First-principles data

When a neutral Li interstitial in Cs3MnH5 [I4/mcm] (36-atom cell, from the pure elements) is calculated with r2SCAN meta-GGA, the formation energy is 0.71 eV.